DFT (r2SCAN) run on Zr2MoRh [P4/mmm], Nb substituting for Mo, 1 in 8 finished: substitution energy = 0.24 eV
r2SCAN-L run on AuInBi [C2/m], Sn substituting for Bi, 1 in 8 (remark: doubtful: it includes the strain energy of another functional's geometry) finished: substitution energy = 0.07 eV
BEEF-vdW run on monoclinic Ba3Hg10In [C2/m], substitutional Sn impurity at the Hg site (10-fold site), substitution level 1/20 (remark: doubtful: it includes the strain energy of another functional's geometry) finished: substitution energy = -0.13 eV
vdW-DF3-opt1 run on tetragonal TiNbAl2 [I-4m2], substitutional Sn impurity at the Al site (site 1 of 2), substitution level 1/18 (remark: doubtful: it includes the strain energy of another functional's geometry) finished: substitution energy = 0.31 eV
hybrid DFT (HSE06) run on ilmenite-type CdSnO3, substitutional C impurity at the O site, substitution level 1/24 finished: substitution energy = 7.73 eV
SevenNet-l3i5 (machine-learned potential) run on CuCNS [P63mc], Bi substituting for S, 1 in 8 finished: substitution energy = 1.58 eV
r2SCAN+rVV10 run on cubic Rb2AgCoCl6 [Fm-3m], substitutional S impurity at the Cl site, substitution level 1/24 (remark: doubtful: the run may have ended in a false, metastable or unconverged electronic or spin state) finished: substitution energy = 2.13 eV
AM05 run on monoclinic Cs2Ge3Te5 [C2/m], substitutional Ba impurity at the Cs site, substitution level 1/6 (remark: doubtful: it includes the strain energy of another functional's geometry) finished: substitution energy = -1.05 eV
DFT (r2SCAN) run on monoclinic InGa3As2Sb2 [C2], substitutional Al impurity at the Ga site (site 2 of 2), substitution level 1/12 finished: substitution energy = -0.22 eV
mBEEF run on monoclinic In5GaP4Sb2 [Pm], substitutional Al impurity at the In site (site 1 of 5), substitution level 1/10 (remark: doubtful: it includes the strain energy of another functional's geometry) finished: substitution energy = -0.61 eV
MACE-MPA-0 (machine-learned potential) run on tetragonal MgGeP2 [I-42d], substitutional Be impurity at the Mg site, substitution level 1/10 finished: substitution energy = 0.76 eV
hybrid DFT (HSE06) run on tetragonal ordered Sn0.2Ge0.8 [I41/a], substitutional Ga impurity at the Sn site, substitution level 1/6 finished: substitution energy = 0.16 eV